First-principles data

| Compound | Space group | System | Method | Remark | Result |
|---|---|---|---|---|---|
| alpha-Al2O3 | R-3c | Zn on Al's site next to a vacancy of O, charge +1, atom: Zn with 5 O at 1.91 to 2.10 Å, part of the defect | DFT (r2SCAN) | - | Bader charge of Zn (ground state) 1.29 e |
| Si(100)-(2×1), with one H on each dimer atom, after replacing 6.8 H per nm² by I | - | reaction H(surface) + 1/2 I2(g) → I(surface) + 1/2 H2(g), 1.18 nm² cell | rev-vdW-DF2//r²SCAN+rVV10 | r2SCAN+rVV10 missed its lab check on metals | mean reaction energy (from zero up to this coverage) -0.80 eV |